When FeIr4In3 in P4/mmm is calculated with HSE, the lowest optical phonon at the zone centre (negative if imaginary) is 86.11 cm⁻¹.

When Rb$_{4}$CsH$_{5}$ in R-3m, No. 166 is calculated with SevenNet-0 (machine-learned potential), the lowest optical phonon at the zone centre (negative if imaginary) is 27.58 cm⁻¹.

When PtPdTe3Se in P3m1 is calculated with r²SCAN, the lowest optical phonon at the zone centre (negative if imaginary) is 30.50 cm⁻¹.

When KTa0.5Nb0.5O3 (alloy) is measured, the refractive index is 2.275 (film, at 488 nm). When K$_{2}$TaNbO$_{6}$ in Cm, No. 8 (+1% axial strain in the [001] direction) is calculated with r²SCAN, the lowest optical phonon at the zone centre (negative if imaginary) is 71.91 cm⁻¹, the mean electronic relative permittivity is 4.857 and the long-wavelength refractive index (mean over directions) is 2.204.

We ran MACE-MPA-0 (machine-learned potential) on NbMnGa in P6$_{3}$/mmc, No. 194 and found that its lowest optical phonon at the zone centre (negative if imaginary) is -41.32 cm⁻¹.

We ran MACE-MPA-0 (machine-learned potential) on BaCo3Cu2 in P6/mmm and found that its lowest optical phonon at the zone centre (negative if imaginary) is 25.60 cm⁻¹.

When C$_{4}$H$_{12}$Br$_{4}$FeP in F-43m, No. 216 (under biaxial strain of +1% in the (001) plane) is calculated with rVV10, the lowest optical phonon at the zone centre (negative if imaginary) is 39.28 cm⁻¹.

When CsLaZnF6 in P312 is calculated with GGA-PBEsol, the lowest optical phonon at the zone centre (negative if imaginary) is 30.70 cm⁻¹.

We ran MACE-MPA-0 (machine-learned potential) on PdNiSn in P4/nmm, No. 129 and found that its lowest optical phonon at the zone centre (negative if imaginary) is 51.40 cm⁻¹.

We ran EAM (force field) on Au$_{3}$Cu$_{2}$ in R-3m, No. 166 and found that its lowest optical phonon at the zone centre (negative if imaginary) is 34.49 cm⁻¹.

We ran LDA on Mn$_{2}$GeBr$_{6}$ in P-31m, No. 162 and found that its lowest optical phonon at the zone centre (negative if imaginary) is 50.08 cm⁻¹.

We ran MACE-MPA-0 (machine-learned potential) on Ta$_{4}$VTi$_{5}$ in P4/mmm, No. 123 and found that its lowest optical phonon at the zone centre (negative if imaginary) is 34.12 cm⁻¹.

We ran HSE on TiIr$_{2}$Al$_{5}$ in I4/mmm, No. 139 and found that its lowest optical phonon at the zone centre (negative if imaginary) is 114.5 cm⁻¹.

We ran rVV10 on C$_{10}$H$_{6}$O$_{6}$ in C2/c, No. 15 (at 3 gigapascals) and found that its lowest optical phonon at the zone centre (negative if imaginary) is 75.12 cm⁻¹.

When RbRhS$_{2}$ in R-3m, No. 166 is calculated with r²SCAN, the lowest optical phonon at the zone centre (negative if imaginary) is 82.56 cm⁻¹.

We ran PET-OMAD-S (machine-learned potential) on CuHg$_{2}$AlSe$_{4}$ in Cm, No. 8 and found that its lowest optical phonon at the zone centre (negative if imaginary) is 15.68 cm⁻¹.